Computed values

Q: What does PBEsol give for TlBi (space group Pm-3m)?
A: The density of states within about 0.2 eV of the Fermi energy is 0.599 states/eV per atom.